{"formula": "Sc₄GaTe₂Se", "sg": "No. 10", "xc": "DFT-r2SCAN", "ρλ product along the least favorable axis [×10⁻¹⁶ Ω m²]": 30.8}
{"formula": "Y₄PtSe₃", "sg": "No. 139", "xc": "DFT-r2SCAN", "g(EF) [per eV per atom]": 0.65}